Computed values

A C atom (in C8H22HfN3; bonded to 3 H and C; one of 4 alike) of the adsorbed product of the step O-Hf(NEt2)3* + NH3 → O-Hf(NH2)(NEt2)2* + HNEt2 (earlier: Hf(NEt2)4 binds at O-H and loses NEt2 as HNEt2) on α-cristobalite SiO2(101) with 4.9 single silanols per nm² (coverage 0.61 per nm²) was studied in PBEsol ΔSCF on r²SCAN+rVV10 geometries (remark: not checked against measurements; the product may have lower forms), where its core-level C 1s binding-energy shift (relative to C bonded to 3 H and C in gaseous Hf(NEt2)4) equals -0.08 eV.
Within PBEsol ΔSCF on r²SCAN+rVV10 geometries, a C atom (bonded to 3 H and N; one of 5 alike) of intact adsorbed ZrCp(NMe2)3 on bare monoclinic HfO2(-111) (coverage 0.76 per nm²) (remark: not checked against measurements) is found to have a XPS chemical shift of C 1s relative to carbon bonded to 3 H and N in gaseous cyclopentadienyl tris(dimethylamino)zirconium of -0.43 eV.